Calculated properties

At the PET-OMAD-S (machine-learned potential) level, layered perovskite Sr2MoO4 (I4/mmm) (+3% biaxial strain in the (001) plane, other dimensions held) shows an energy relative to the unstrained cell of 25.18 meV/atom and a mean in-plane stress, positive in tension of 8.808 GPa.